[vdW-DF-C09] Cs2RbTl3I6 (space group C2/m, #12) (remark: doubtful): m_h* (harmonic average over directions) = 2.676 m0
[DFT-PBEsol] Hf3NiO (space group Cmcm, #63), on the lattice of Hf3NiN: compression modulus = 178 GPa